Crystal & Space group & Functional & Remark & Mixing energy relative to Hf$_{4}$FeZn and Hf$_{4}$CoZn in the P4/mmm structure [meV atom⁻¹] \\
\hline
Hf$_{8}$FeCoZn$_{2}$ & I4/mmm & HSE06 hybrid DFT & doubtful: the cells may be in different spin or electronic states, so their differences needn't come from the stated change & -16.93 \\